DFT results

Cs3PtI (space group Pm-3m) was studied in DFT-HSE06, where its calculated energy gap equals 0.8 eV. ZnNi(CN)2 (space group P3m1) was studied in DFT-r2SCAN, where its average volume per atom equals 12 Å3/atom. Within DFT-r2SCAN, Rb7Br9 (space group P2/m) is found to have an average volume per atom of 42 Å3/atom. Within r²SCAN+rVV10, KCo2ScO4 (space group P-3m1) is found to have an E_f of -2.1 eV atom⁻¹. Within DFT-HSE06, double perovskite Ba2LuRuO6 is found to have an E_f of -2.6 eV atom⁻¹. Within DFT-r2SCAN, Zr5Al3C (space group P63/mcm) is found to have an E_f of -0.6 eV atom⁻¹. Cr3ZnC (space group R-3m) was studied in DFT-r2SCAN, where its E_f equals 0.1 eV atom⁻¹. Within DFT-PBE, AgAuP2O6 (space group Cm) is found to have an E_f of -1.5 eV atom⁻¹. NiAs-type FeN (space group P63/mmc) (double counting: fixed, kelvin: 600) was studied in PBEsol+DMFT at 600 K with a fixed double counting, where its magnetic-ion character at the poorer band edge in DMFT, set to 0 if gapless or if a wide band determines the gap equals 0.0 % and its average long-lived magnetic moment of the Fe atoms from DMFT equals 1.6 Bohr magnetons. Within r²SCAN+rVV10, NiTa2Se2S3 (space group Cmcm) is found to have an average volume per atom of 21 Å3/atom. BaLu2O4 (space group Pnma) was studied in DFT-r2SCAN, where its calculated minimum direct band gap equals 3.54 eV. EuRhPd (space group Imma) was studied in DFT-r2SCAN, where its maximum atomic magnetic moment μ_max equals 6.78 Bohr magnetons, its magnetisation μ_0M equals 1.34 T, its modulus of the electron spin polarization P(E_F) equals 70 % and its min(E_non-FM) − E_FM equals 45 meV per magnetic atom.